We ran r²SCAN+rVV10 on P substituting for Se in free-standing monolayer 2H-MoSe2 (remark: the carrier is lower when delocalised; such values missed their lab check) and found that its donor level (0/+) above Ev is -0.41 eV, its donor level (0/+) below Ec is 1.98 eV and its CTL (+1/0) w.r.t. vacuum is -5.99 eV. We ran HSE on Os replacing Si in β-trisilicon tetranitride (P6_3/m) (net spin 1 μB at charge -5 and 0 μB at charge -6) (remark: an unsure charge correction) and found that its transition level (6-/5-) above Ev is 5.41 eV and its transition level (6-/5-) below Ec is 0.36 eV. We ran r²SCAN+rVV10 on r²SCAN geometries on an interstitial In atom in porous organosilicate glass (SiCOH) with two methyls per three Si atoms (mean over cells' lowest sites) (remark: not checked against measurements; the glass is a bond-switching model) and found that its donor level (0/+) above Ev is 4.23 eV. When Sc replacing Ge in zinc blende GeSi (F-43m) is calculated with HSE (remark: less sure for a partly filled d or f shell; not checked against measurements), the acceptor level (-/0) above Ev is 0.35 eV and the acceptor level (-/0) below Ec is 0.75 eV. When P on O's site in α-Al2O3 (R-3c) (net spin 0 μB at charge +5 and 1 μB at charge +4) is calculated with HSE (remark: it has rearranged away from the named sites; an unsure charge correction), the transition level (4+/5+) above Ev is 2.19 eV and the transition level (4+/5+) below Ec is 5.92 eV. When an extra Cu atom in organosilicate glass (SiCOH) with CH2 as a quarter of its bridges (mean over cells' lowest sites) is calculated with DD-PBE0 on r²SCAN geometries (remark: not checked against measurements; the glass is a bond-switching model; an electronic state is unsure; this method may prefer other sites), the double donor level (+/2+) above Ev is 1.23 eV. We ran DD-RSH-CAM on Mo in an interstitial position in zinc blende cadmium monosulfide (remark: a lower state may be missing; less sure for a partly filled d or f shell; this method missed its lab check) and found that its transition level (3+/4+) above Ev is 0.38 eV, its transition level (3+/4+) below Ec is 2.30 eV, its triple donor level (2+/3+) above Ev is 1.35 eV, its triple donor level (2+/3+) below Ec is 1.33 eV, its double donor level (+/2+) above Ev is 1.77 eV and its double donor level (+/2+) below Ec is 0.91 eV. When Cu replacing Zn complexed with a vacancy on the Zn sublattice in zinc monoxide (in its lowest form at each charge) is calculated with r²SCAN (remark: not checked against measurements), the acceptor level (-/0) above Ev is 0.25 eV, the pressure coefficient of the (0/-1) transition level relative to the valence band maximum is 1 meV/GPa and the d[EC − ε(0/-1)]/dP is 9 meV/GPa. When Al replacing Mo in 3R-moly disulfide (R3m) is calculated with HSE (remark: the carriers may be the host's own; not checked against measurements), the acceptor level (-/0) above Ev is 0.25 eV, the acceptor level (-/0) below Ec is 1.09 eV, the double acceptor level (2-/-) above Ev is 0.72 eV and the double acceptor level (2-/-) below Ec is 0.61 eV. We ran DD-RSH-CAM on Mn in an interstitial position in rutile titanium(IV) oxide (P4_2/mnm) (remark: a lower state may be missing; less sure for a partly filled d or f shell; this method missed its lab check) and found that its transition level (3+/4+) above Ev is 1.77 eV, its transition level (3+/4+) below Ec is 2.32 eV, its triple donor level (2+/3+) above Ev is 3.09 eV, its triple donor level (2+/3+) below Ec is 0.99 eV, its double donor level (+/2+) above Ev is 3.56 eV and its double donor level (+/2+) below Ec is 0.53 eV. When vacancy–substitutional complex V_Te–Re_Mo in a freestanding 2H-MoTe2 sheet is calculated with dielectric-dependent range-separated hybrid r²SCAN (remark: such values missed their lab check), the donor level (0/+) above Ev is 0.55 eV, the donor level (0/+) below Ec is 1.35 eV, the CTL (+1/0) w.r.t. vacuum is -4.85 eV, the acceptor level (-/0) above Ev is 1.36 eV, the acceptor level (-/0) below Ec is 0.55 eV and the CTL (0/-1) w.r.t. vacuum is -4.04 eV. When Pd replacing Zr in ferroelectric orthorhombic zirconium(IV) oxide is calculated with G₀W₀@r²SCAN + r²SCAN relaxation energies (remark: less sure for a partly filled d or f shell; the host's gap may be too narrow; not converged with the cell's size; not checked against measurements), the donor level (0/+) above Ev is 0.63 eV, the acceptor level (-/0) above Ev is 2.04 eV, the double acceptor level (2-/-) above Ev is 2.77 eV, the triple acceptor level (3-/2-) above Ev is 3.79 eV and the transition level (4-/3-) above Ev is 4.14 eV.